Computed values

crystal  symmetry  case  theory  result
CoPd2PtNi8B4  Cm  -  DFT-HSE06  net magnetic moment μ 0.28 Bohr magnetons per atom
LiLuC2O6  R-3  In substituting for Lu, 1 in 4  DFT-r2SCAN  theoretical largest gap near E_F 4.706 eV; theoretical energy separation between the highest filled and lowest empty states 4.706 eV